Calculated properties

When the dissociation step *Hf(NH2)(HF)F → *Hf(NH2)F + *HF on the (100) facet of HfN terminated by both Hf and N is calculated with rev-vdW-DF2 (remark: freeing the products takes more than this barrier; a reactant or product has no intact minimum), the Hf-F distance in the transition state (breaking bond) is 3.51 Å, the magnitude of the transition state's imaginary frequency (rigid slab) is 38 cm-1, the net Bader charge on the adsorbate in the transition state is -0.31 e and the zero-point correction to the forward barrier is 0.00 eV.